formula & space group & system & theory & result \\
\hline
Ti$_2$Cu$_4$Ni$_2$B & I4/mmm & at the lattice parameters of Ti$_2$Rh$_4$Ni$_2$B & LDA & DOS within ~0.2 eV of E$_{F}$ 1.392 states/eV per atom; degree of spin polarisation around E$_{F}$ 7.74 %; largest local spin magnetic moment μ$_{spin}$ 0.340 Bohr magnetons \\
Ta3Cu & Cmmm & at 8 GPa & PBEsol & DOS within ~0.2 eV of E$_{F}$ 0.775 states/eV per atom; average Fermi velocity 4.443 10⁵ m/s \\
TiV2Ga3 & Cmmm & - & r²SCAN & DOS within ~0.2 eV of E$_{F}$ 0.473 states/eV per atom; G$_{Hill}$ 81.15 GPa; Young's modulus (Voigt–Reuss–Hill average) 206.1 GPa; ν$_{VRH}$ 0.270; longitudinal sound speed in the polycrystalline material 6.080 km/s; transverse acoustic velocity v$_{T}$ in polycrystalline form 3.413 km/s \\
FeIn$_{5}$Rh$_{4}$ & No. 123 & at the lattice parameters of FeCo$_{4}$In$_{5}$ & PBEsol & DOS within ~0.2 eV of E$_{F}$ 0.491 states/eV per atom; largest local spin magnetic moment μ$_{spin}$ 0.153 Bohr magnetons \\
CoPd$_{2}$PtSi$_{5}$ & No. 156 & uniaxial [0001] strain of +3% & HSE06 & DOS within ~0.2 eV of E$_{F}$ 0.257 states/eV per atom; tension-positive uniaxial stress 3.402 GPa \\
Y4BiSb3 & Cmmm & at 1 GPa & HSE06 & DOS within ~0.2 eV of E$_{F}$ 0.091 states/eV per atom \\
AlB2-type Si$_{2}$Y & - & +3.38% [1-100]/[11-20] shear strain & AM05 & DOS within ~0.2 eV of E$_{F}$ 0.574 states/eV per atom; average Fermi velocity 6.824 10⁵ m/s \\
Te$_{2}$V$_{5}$ & No. 139 & - & r2SCAN+SOC & DOS within ~0.2 eV of E$_{F}$ 0.899 states/eV per atom \\
Au$_{2}$GaMg & No. 225 & (001) plane strained biaxially by +2.4% & r2SCAN+D4 & DOS within ~0.2 eV of E$_{F}$ 0.270 states/eV per atom \\
Al$_{3}$LaPd$_{4}$ & No. 12 & (0001) plane strained biaxially by +2% & r²SCAN & DOS within ~0.2 eV of E$_{F}$ 0.462 states/eV per atom; energy relative to the unstrained structure 9.170 meV per atom; half-trace of the in-plane stress tensor (compression negative) 4.201 GPa \\
Ag$_{2}$CuIn$_{4}$ & No. 12 & 2 GPa & r²SCAN & DOS within ~0.2 eV of E$_{F}$ 0.347 states/eV per atom \\
6R-Se$_{2}$Ta & - & uniaxial [11-20] strain of +1% & r2SCAN+D3(BJ) & DOS within ~0.2 eV of E$_{F}$ 0.604 states/eV per atom; energy relative to the unstrained structure 1.001 meV per atom; tension-positive uniaxial stress 1.430 GPa \\
Cr$_{3}$Ge$_{2}$Mo$_{3}$ & No. 155 & - & PBEsol+SOC & DOS within ~0.2 eV of E$_{F}$ 0.681 states/eV per atom \\
CdNi$_{2}$Pd & No. 123 & - & LDA (VWN) & DOS within ~0.2 eV of E$_{F}$ 1.171 states/eV per atom; average Fermi velocity 2.722 10⁵ m/s; degree of spin polarisation around E$_{F}$ -39.68 %; largest local spin magnetic moment μ$_{spin}$ 0.399 Bohr magnetons \\
Ga$_{5}$IrU & No. 123 & - & PBEsol+SOC & DOS within ~0.2 eV of E$_{F}$ 0.637 states/eV per atom \\
LiPd$_{2}$Zn & No. 225 & - & rMS-RPBEl & DOS within ~0.2 eV of E$_{F}$ 0.173 states/eV per atom; average Fermi velocity 10.38 10⁵ m/s \\